{"compound": "RhSi", "space_group": "P213", "system": "on the lattice of CoSi", "method": "LDA (VWN)", "theoretical energy band gap [eV]": 0.00}
{"compound": "SrTe2", "space_group": "C2/c, No. 15", "method": "HSE12", "theoretical energy band gap [eV]": 0.97}
{"compound": "beta-barium fluorozirconate", "system": "+3% (001) biaxial strain", "method": "evGW@r2SCAN", "theoretical energy band gap [eV]": 11.75}
{"compound": "AgNi2VS4", "space_group": "P-42m", "method": "HSE", "remark": "doubtful", "theoretical energy band gap [eV]": 1.30}
{"compound": "LaIr2B2N", "space_group": "I4/mmm", "system": "-0.8% uniaxial strain along [001]", "method": "SCAN+rVV10", "theoretical energy band gap [eV]": 0.00}
{"compound": "titanium monosulphide (TiS)", "space_group": "P63/mmc, No. 194", "system": "-0.8% (10-10) biaxial strain", "method": "HSE", "theoretical energy band gap [eV]": 0.00}
{"compound": "Cs2NaCdF6", "space_group": "Fm-3m", "system": "+2.4% biaxial strain in the (001) plane", "method": "GGA-PBEsol", "theoretical energy band gap [eV]": 0.00}
{"compound": "TiGeSi2O8", "space_group": "Immm, No. 71", "system": "+0.8% (001) biaxial strain", "method": "HSE", "theoretical energy band gap [eV]": 3.50}
{"compound": "hafnium germanate (HfGeO4)", "space_group": "I-4m2, No. 119", "method": "HSE", "theoretical energy band gap [eV]": 4.77}
{"compound": "CdBe3S3Se", "space_group": "Pmm2", "system": "+1.5% uniaxial strain along [100]", "method": "DFT-LDA", "theoretical energy band gap [eV]": 2.37}
{"compound": "ordered In0.5Al0.25Ga0.25S", "space_group": "I-42m, No. 121", "method": "HSE", "theoretical energy band gap [eV]": 0.47}
{"compound": "ordered In0.5Al1.5O3", "space_group": "Cm, No. 8", "method": "DD-r2SCANH", "theoretical energy band gap [eV]": 6.89}